[r2SCAN ΔSCF on r2SCAN+rVV10 geometries] dimerized Ge(100) (2×1) with a monolayer of Cl, one on each dimer atom, N atom (in C8H24HfN4; bonded to 2 C and Hf, and to Ge of the surface) of reacted Hf(NMe2)4 (turned into C8H24ClHfN4 (with Cl from the slab, on Ge)), coverage 0.78 per nm² (remark: not checked against measurements; other products may be lower): N 1s CLS vs. the N site with one Hf and 2 C as bonded neighbours in gas-phase TDMAHf = 1.39 eV, N 1s core-level shift in the initial-state approximation, referenced to N bonded to 2 C and Hf in gas-phase Hf[N(CH3)2]4 = 3.38 eV, part of the N 1s core-level shift arising from screening of the core hole, referenced to N bonded to 2 C and Hf in tetrakis(dimethylamino)hafnium vapor = -1.99 eV
[ωB97M-V//ωB97X-D3(BJ)] silylation intermediate (IrCl(CO)3 + SiH2Cl2 → Ir(SiHCl2)(CO)3 + HCl, gas phase), singlet, whose only reacting bonds are the old Ir-Cl and the new Ir-Si (remark: not checked against measurements): H(298 K) − ΣH(free reactants, 298 K) = -81.9 kJ mol⁻¹
[rev-vdW-DF2] enolic acetylacetone molecule adsorbed on a clean IrO2(110) slab, coverage 0.83 per nm², reacted: split into C5H7O2 (on Ir) and H (on O), 1 C-H bond opened (remark: the same calculation in r2SCAN+rVV10 missed its lab check; the thin slab distorts; other products may be lower): energy change on reactive adsorption of the gas-phase molecule (negative if exothermic) = -3.84 eV
[r2SCAN+rVV10] single Cu adatom on the Al_0.75Ge_0.25 top layer of Al(111) (remark: this method missed its lab check on metal adatoms; the added element's arrangement is assumed; one such structure, met by chance): ΔE_ads relative to the free atom, after incorporation into or rearrangement of the surface = -4.265 eV
[RPBE//rev-vdW-DF2] Al(CH3)F2* → Al(CH3)F* + F* on Pt(111) (remark: the top lies below the separated reactants or products): apparent activation energy relative to the gas-phase reactant = 0.62 eV
[HSE06 on r2SCAN geometries] amorphous In-Ga-Zn-O (In:Ga:Zn = 5:1:3), In atom (bonded to 6 O; 2.52 Å from the defect) at interstitial H (charge -1; as a hydroxyl; nearest metals In at 2.3 Å, Zn at 2.5 Å, In at 2.5 Å, In at 2.7 Å and Zn at 3.0 Å) (remark: such values missed their lab check, which had only other elements; a learned potential made the glass; metals trap two of the electrons, and in HSE06 such forms are almost never as stable as charge +1; includes a lasting rearrangement of the glass): indium-115 quadrupolar coupling C_Q = 204 MHz
[HSE06 on r2SCAN geometries] hexagonal SiC (P6_3mc), Si replacing C at the Si-core 30-degree Shockley partial dislocation in the basal plane, 4H polytype, Burgers vector 1/3⟨1-100⟩, line along ⟨11-20⟩, glide plane (0001), core structure: glide set, with its core atoms paired along the line, one defect per 12.3 Å of line (remark: the same calculation in r2SCAN missed its lab check in Si): defect–dislocation interaction energy, attraction counted as positive, Fermi energy 0.72 eV above the valence band edge = 1.41 eV, defect–dislocation interaction energy, attraction counted as positive, Fermi energy 2.96 eV above the valence band edge = 1.41 eV
[r2SCAN-D4 on a saddle from the learned potential OrbMol-v2] gas-phase SiH4 oxidative addition to the (acac)Cu fragment giving (acac)CuH(SiH3), acac: acetylacetonate (remark: not checked against measurements; DFT didn't confirm this saddle): ZPE-uncorrected energy of TS 1 of 2 relative to separated reactants, triplet path = 165.2 kJ mol⁻¹, ZPE-uncorrected energy of TS 2 of 2 relative to separated reactants, triplet path = 192.0 kJ mol⁻¹
[harmonic transition-state theory on rev-vdW-DF2] the reaction CH2C(O)CHCC* → CHC(O)CHCC* + H* on Al/Ru-terminated RuAl(110) (remark: this method missed its lab check on barriers): log10 of the forward rate constant in s⁻¹ at 200 °C = 6.3, log10 of the forward rate constant in s⁻¹ at 300 °C = 7.4, log10 of the forward rate constant in s⁻¹ at 400 °C = 8.3, base-10 logarithm of the per-site reverse rate constant in s⁻¹ at 300 °C and unit coverages = 7.1
[PBE0-D3(BJ)/SMD//B3LYP-D4] reaction of H3O⁺(aq) with the InAs model cluster In(OH)2(H2O)-AsH2 that hydrolyzes the In–As bond, 3 further explicit waters, etchant at 1 mol/L, hydrolysis (remark: this method missed its lab check; the metal has fewer neighbors than in many solids, so may react far more easily than its film; the metal may hold too few waters; ωB97M-V's barriers on metals are below measured ones): common logarithm of the transition-state theory (TST) rate per bond per second in 1 molar etchant at 25 °C = -2.7
[PW6B95-D3(BJ)//ωB97X-D3(BJ)] the gas-phase silylation BBr3 + SiHCl3 → BBr2SiCl3 + HBr (remark: not checked against measurements): H(products) − H(reactants) at 298 K = 71.9 kJ mol⁻¹
[r2SCAN meta-GGA] amorphous oxide of In and Ga in the atomic ratio 1:1, O atom (bonded to 1 In and 2 Ga; 3.70 Å from the defect) at two interstitial H from a split H2 (charge 0; as one H on metal and a hydroxyl; the metals nearest to either H are In at 1.8 Å, Ga at 2.3 Å, In at 2.7 Å, In at 2.7 Å and In at 2.8 Å) (remark: such values missed their lab check; a learned potential made the glass; the sign means little, as η is near 1): ¹⁷O C_Q = 4.47 MHz, quadrupolar asymmetry parameter η_Q = 0.95
[binary-encounter-Bethe (BEB) theory on G0W0 levels//ωB97X-D3(BJ)] gaseous TiMeF2, name: difluoro(methyl)titanium (remark: not checked against measurements): electron-impact TICS at 70 eV = 8.90 Å², electron-impact TICS at 100 eV = 9.11 Å², electron-impact TICS at 200 eV = 7.85 Å², electron-impact TICS at 500 eV = 4.95 Å², electron-impact TICS at 1000 eV = 3.10 Å²
[rev-vdW-DF2] the reaction Ru(acac)2(CO)2(g) + 2 BH3(g) → Ru(s) + 2 BH2OC(CH3)(CHC(CH3)(O))(g) + 1/3 CHCCHCO(g) + 2/3 HCHO(g) + 1/2 O2(g), acac: acetylacetonate (remark: this method missed its lab check, putting depositions too far uphill): electronic contribution to the reaction energy = -0.45 eV, Gibbs free energy of reaction at 200 °C and 1 bar partial pressure of each gas = -0.71 eV, Gibbs free energy of reaction at 300 °C and 1 bar partial pressure of each gas = -0.79 eV, Gibbs free energy of reaction at 400 °C and 1 bar partial pressure of each gas = -0.86 eV
[r2SCAN+rVV10] one Nb atom on free-standing monolayer 1H-MoSe2 with a vacancy of one Mo and all its six Se neighbours, where it lands: Bader partial charge of niobium = 1.22 e, atomic moment of niobium by Hirshfeld analysis = 0.03 μB, M_tot = 1 μB, minimum Nb–Se separation = 2.61 Å, minimum Nb–Mo separation = 2.98 Å
[LDA on r2SCAN+rVV10 geometries] shorted metal-ferroelectric-metal structure of Pca2_1 Hf0.5Zr0.5O2(001) with W(110) as top and bottom electrodes, 8 cation planes thick, ordered alloy, bcc W strained to fit the film, abrupt single-domain model, polarization counted from cubic fluorite, with Nb in place of the metal of the electrode's first plane at its top interface, polarized toward the top interface (remark: not checked against measurements): top-interface electron Schottky barrier shift with respect to the unmodified interface = -0.72 eV
[r2SCAN on HSE06 geometries] tetragonal SrTiO3 (I4/mcm), zinc substituting for titanium (ZnTi), charge -1, spin 1/2, about C1 symmetry, nucleus: O with 1 Ti at 1.83 Å, 1 Zn at 2.06 Å and 3 Sr at 2.60 to 2.81 Å, 3.04 Å from the atom with the most spin (remark: this charge is never the stable one; some of the distortion may be the host's own): nuclear quadrupole coupling constant of ¹⁷O = -1.17 MHz, net unpaired spin inside the atomic Voronoi polyhedron = 0.022 electrons
[PBE0-D3(BJ)/SMD//B3LYP-D4] H3PO4-induced splitting of AlF2(H2O)-NHAl(OH)2(H2O) (AlN model cluster) at its Al–N bond under aqueous conditions, 3 further explicit waters, etchant at 1 mol/L, a path on which the metal first binds the new group (remark: this method missed its lab check; the change with temperature is unreliable; rough, as its top isn't a saddle; the metal has fewer neighbors than in many solids, so may react far more easily than its film; the metal may hold too few waters; ωB97M-V's barriers on metals are below measured ones; forms with a further bridge, which can be much lower, were left out): common logarithm of the transition-state theory (TST) rate per bond per second in 1 molar etchant at 80 °C = 5.1, common logarithm of the transition-state theory (TST) rate per bond per second in 1 molar etchant at 160 °C = 6.8
[r2SCAN meta-GGA] amorphous oxide of Ga and Zn in the atomic ratio 1:5, Zn atom (bonded to 4 O; 3.35 Å from the defect) at an O vacancy holding two H (charge 0; as two H on metals; the missing O was bonded to 2 Ga and 1 Zn; nearest metals Ga at 1.8 Å, Zn at 2.0 Å, Ga at 2.8 Å, Zn at 3.2 Å and Zn at 3.3 Å) (remark: such values missed their lab check; a learned potential made the glass; includes a lasting rearrangement of the glass): ⁶⁷Zn quadrupolar coupling constant C_Q = -19.0 MHz, quadrupolar asymmetry parameter η_Q = 0.32
[r2SCAN meta-GGA] O vacancy plus H close to the interface between orthorhombic-phase HfO2(100) and amorphous SiO2, 0.7 Å into the orthorhombic HfO2 from interface 1 (remark: one site in one model; a metastable level in HSE06; the same calculation in HSE06 missed its lab check): Fermi energy, from the orthorhombic HfO2 VBM, at which charge states +1 and 0 are equally stable = 4.78 eV, Fermi energy, from the orthorhombic HfO2 VBM, at which charge states 0 and -1 are equally stable = 4.69 eV
[HSE06 ΔSCF] La2O3 on HfO2 (both amorphous), O atom (bonded to 4 La at 2.25 to 3.15 Å; 6.3 Å from the defect's centre; 4.9 Å into the amorphous La2O3 from the other interface) at an O vacancy (charge +2; 3.5 Å into the amorphous La2O3 from the interface) in a stack (remark: atoms' shifts narrowly missed their lab check; one small model of the interface; includes a wider rearrangement of the stack): O 1s CLS vs. the same atom with the defect absent = 0.18 eV
[PBEsol on HSE06 geometries] hexagonal La2O3 (P-3m1), fluorine-vacancy pair (FO–VO), charge -1, spin 1, on the O site with 6 La at a mean 2.73 Å and the O site with 4 La at a mean 2.39 Å, about Cs symmetry, nucleus: O with 4 La at 2.32 to 2.41 Å, 4.54 Å from the atom with the most spin, mean of 2 alike: isotropic ¹⁷O hyperfine constant A_iso = -0.08 MHz, uniaxial hyperfine constant b of the oxygen-17 nucleus (A∥ = a + 2b) = -1.49 MHz, nuclear quadrupole coupling constant of ¹⁷O = 0.83 MHz, net unpaired spin inside the atomic Voronoi polyhedron = 0.045 electrons
[RPBE] Sn substituting for Al at the (112)[1-10] symmetric tilt grain boundary in θ-CuAl2, one solute atom per 0.83 nm² (remark: not checked against measurements): ΔE_seg for the lowest-energy segregation site, bulk CuAl2 substitutional reference (negative = attractive) = -0.23 eV
[r2SCAN+rVV10] amorphous ZrSiO4 network, one Kr atom, at one cell's bottleneck, in a ring of 5 Zr, 4 Si and 9 O atoms, centred 1.84 Å from the nearest atom of the undisturbed glass, closest contact Kr to O 2.63 Å, at the transition state (remark: a learned potential made the glass; bonds of the glass change): highest harmonic vibrational wavenumber of the guest in the rigid glass = 200 1/cm, 2nd highest harmonic frequency of the guest (host atoms fixed) = 100 1/cm